monoclinic SnCu2Cs2Se2S2 in C2/c | r2SCAN+rVV10 | B_0 18 GPa